Calculations on the band of the antisymmetric Si-H stretch of SiH2 bonded to Cl and Si (one mode per cell) at the reacting site after the step SiH2Cl2(g) → SiH2Cl* + Cl* (at an adatom and the nearest rest atom (bare Si and bare Si)) on clean Si(111)-2×2 with adatoms (1.5 nm² surface cell) with rev-vdW-DF2 (remark: not checked against measurements; the product may have lower forms) yield an out-of-plane IR intensity per cell of 0.1 km/mol.